DFT results

An In atom (neighbours O at 2.15, 2.20, 2.27, 2.28, 2.32 and 2.42 Å; nearest metal Zn at 3.16 Å; 2.58 Å from the defect) at an O vacancy (charge +1; the missing O was bonded to 3 In and 1 Zn; nearest metals In at 2.1 Å, Zn at 2.2 Å, In at 2.6 Å, In at 3.1 Å and In at 3.3 Å) in amorphous InGaZnO₄ generated with a cooling rate of 3 K/ps was studied in r2SCAN (remark: not checked against measurements; a learned potential made the glass; it may ionize in a larger cell; this method's Ga and In couplings were 30 to 70% too small in two measured radicals; the isotropic part lacks core polarization; this form is never the stable one in HSE06), where its isotropic ¹¹⁵In hyperfine coupling equals 534 MHz, its principal ¹¹⁵In hyperfine value (smallest in size) equals 528 MHz, its principal ¹¹⁵In hyperfine value (middle in size) equals 529 MHz and its principal ¹¹⁵In hyperfine value (largest in size) equals 546 MHz.

An In atom (neighbours O at 2.05, 2.11, 2.12, 2.15 and 2.28 Å; nearest metal Ga at 3.01 Å; 2.59 Å from the defect) at an O vacancy (charge +1; the missing O was bonded to 3 In and 1 Ga; nearest metals Ga at 1.9 Å, In at 2.3 Å, In at 2.6 Å, In at 2.6 Å and Ga at 3.2 Å) in amorphous In-Ga-Zn-O (In:Ga:Zn = 1:4:1) was studied in r2SCAN (remark: not checked against measurements; a learned potential made the glass; this method's Ga and In couplings were 30 to 70% too small in two measured radicals; the isotropic part lacks core polarization; this form is never the stable one in HSE06), where its isotropic ¹¹⁵In hyperfine coupling equals 139 MHz, its principal ¹¹⁵In hyperfine value (smallest in size) equals 135 MHz, its principal ¹¹⁵In hyperfine value (middle in size) equals 137 MHz and its principal ¹¹⁵In hyperfine value (largest in size) equals 146 MHz.

An In atom (neighbours O at 2.09, 2.13, 2.15, 2.19, 2.24 and 2.47 Å; nearest metal In at 3.27 Å; 5.08 Å from the defect) at an O vacancy (charge +1; the missing O was bonded to 4 In; nearest metals In at 2.0 Å, In at 2.3 Å, In at 2.4 Å, In at 2.8 Å and In at 4.0 Å) in In₂O₃ in the amorphous state was studied in r2SCAN (remark: not checked against measurements; a learned potential made the glass; it may ionize in a larger cell; this method's Ga and In couplings were 30 to 70% too small in two measured radicals; the isotropic part lacks core polarization; this form is never the stable one in HSE06), where its isotropic ¹¹⁵In hyperfine coupling equals 103 MHz, its principal ¹¹⁵In hyperfine value (smallest in size) equals 98.0 MHz, its principal ¹¹⁵In hyperfine value (middle in size) equals 100 MHz and its principal ¹¹⁵In hyperfine value (largest in size) equals 112 MHz.

Within HSE06 on r²SCAN geometries, an In atom (neighbours O at 2.06, 2.07, 2.13, 2.14 and 2.24 Å; nearest metal In at 3.18 Å; 4.23 Å from the defect) at an O vacancy (charge +1; the missing O was bonded to 2 In and 1 Zn; nearest metals In at 1.5 Å, In at 2.5 Å, Zn at 2.7 Å, Ga at 3.2 Å and In at 3.5 Å) in amorphous In-Ga-Zn-O (In:Ga:Zn = 3:1:1) (remark: not checked against measurements; a learned potential made the glass; this method's Ga and In couplings were 30 to 70% too small in two measured radicals; the isotropic part lacks core polarization; this form is never the stable one in HSE06) is found to have an isotropic ¹¹⁵In hyperfine coupling of 37.0 MHz, a principal ¹¹⁵In hyperfine value (smallest in size) of 36.4 MHz, a principal ¹¹⁵In hyperfine value (middle in size) of 36.6 MHz and a principal ¹¹⁵In hyperfine value (largest in size) of 38.0 MHz.

An In atom (neighbours O at 2.04, 2.13, 2.22, 2.25 and 2.34 Å; nearest metal Zn at 3.11 Å; 4.52 Å from the defect) at an O vacancy (charge +1; the missing O was bonded to 2 In and 2 Zn; nearest metals Zn at 1.8 Å, Zn at 1.9 Å, In at 2.0 Å, In at 2.4 Å and Ga at 3.7 Å) in amorphous In-Ga-Zn-O (In:Ga:Zn = 2:1:1) was studied in LAK on r²SCAN geometries (remark: not checked against measurements; a learned potential made the glass; it may ionize in a larger cell; the isotropic part lacks core polarization; this form is never the stable one in HSE06), where its isotropic ¹¹⁵In hyperfine coupling equals 281 MHz, its principal ¹¹⁵In hyperfine value (smallest in size) equals 275 MHz, its principal ¹¹⁵In hyperfine value (middle in size) equals 276 MHz and its principal ¹¹⁵In hyperfine value (largest in size) equals 292 MHz.

Within HSE06 on r²SCAN geometries, an In atom (neighbours O at 2.05, 2.09, 2.14 and 2.21 Å; nearest metal In at 3.06 Å; 2.27 Å from the defect) at an O vacancy (charge +1; the missing O was bonded to 2 In and 2 Zn; nearest metals Zn at 2.0 Å, In at 2.1 Å, In at 2.3 Å, Zn at 2.5 Å and In at 3.2 Å) in amorphous In-Ga-Zn-O (In:Ga:Zn = 1:1:2) (remark: not checked against measurements; a learned potential made the glass; this method's Ga and In couplings were 30 to 70% too small in two measured radicals; the isotropic part lacks core polarization; this form is never the stable one in HSE06) is found to have an isotropic ¹¹⁵In hyperfine coupling of 764 MHz, a principal ¹¹⁵In hyperfine value (smallest in size) of 744 MHz, a principal ¹¹⁵In hyperfine value (middle in size) of 750 MHz and a principal ¹¹⁵In hyperfine value (largest in size) of 799 MHz.

Within r2SCAN, an In atom (neighbours O at 2.14, 2.22, 2.23, 2.24, 2.26 and 2.29 Å; nearest metal Zn at 2.91 Å; 4.82 Å from the defect) at an O vacancy (charge +1; the missing O was bonded to 1 In and 2 Zn; nearest metals Zn at 1.7 Å, Zn at 1.9 Å, In at 2.4 Å, In at 3.4 Å and Zn at 3.6 Å) in amorphous In-Zn mixed oxide with a molar In-to-Zn ratio of 1:1 (remark: not checked against measurements; a learned potential made the glass; it may ionize in a larger cell; this method's Ga and In couplings were 30 to 70% too small in two measured radicals; the isotropic part lacks core polarization; this form is never the stable one in HSE06) is found to have an isotropic ¹¹⁵In hyperfine coupling of 113 MHz, a principal ¹¹⁵In hyperfine value (smallest in size) of 112 MHz, a principal ¹¹⁵In hyperfine value (middle in size) of 112 MHz and a principal ¹¹⁵In hyperfine value (largest in size) of 115 MHz.